Simulation summary

crystal & symmetry & case & functional & result \\
\hline
MgLa2Pt3Zn4 & C222 & Ag substituting for Zn (site 1 of 3), 1 in 12 & optPBE-vdW & N(E) within ~0.4 eV of E$_{F}$ 0.514 states/eV per atom \\
iridium(IV) oxide & Pa$\bar{3}$, No. 205 & Zn$_{Ir}$ defect, 1 in 16 & DFT (PBEsol) & N(E) within ~0.4 eV of E$_{F}$ 0.582 states/eV per atom \\
LaNiGe$_{3}$ & I4mm, No. 107 & Sb$_{Ge}$ defect (5-fold site), 1 in 15 & r2SCAN+SOC & N(E) within ~0.4 eV of E$_{F}$ 0.264 states/eV per atom \\
Ti$_{5}$Se$_{4}$ & I4/m, No. 87 & Br$_{Se}$ defect, 1 in 12 & r2SCAN meta-GGA & N(E) within ~0.4 eV of E$_{F}$ 0.708 states/eV per atom \\
SrPdSn & P$\bar{6}$2m, No. 189 & - & HSE06 hybrid DFT & N(E) within ~0.4 eV of E$_{F}$ 0.370 states/eV per atom \\
La$_{2}$Cu$_{2}$AsP & C2/m, No. 12 & - & r2SCAN meta-GGA & N(E) within ~0.4 eV of E$_{F}$ 0.580 states/eV per atom; formation energy referenced to the P63/mmc phases of LaCuP and LaCuAs 1.162 meV per atom \\
Hf$_{3}$TiSe$_{8}$ & P2/m, No. 10 & As$_{Se}$ defect (site 3 of 4), 12.5% As & HSE06+D3(BJ) & N(E) within ~0.4 eV of E$_{F}$ 0.192 states/eV per atom \\
Ti$_{4}$Nb$_{4}$Si$_{5}$Ge$_{3}$ & Pm, No. 6 & Sb$_{Si}$ defect (site 3 of 5), 1 in 10 & DFT (PBEsol) & N(E) within ~0.4 eV of E$_{F}$ 0.560 states/eV per atom \\